According to evGW0@r²SCAN, RbMgAsBrCl5 [P1] has a calculated band gap of 5.88 eV.
At the HSE level, InAgAuCu [P4<sub>2</sub>/mmc, no. 131] (on the lattice of PdAuAgIn) (remark: doubtful: a control may not isolate what it is meant to, or may not be quite as described) shows a density of states within about 0.2 eV of the Fermi level of 0.222 states/eV per atom.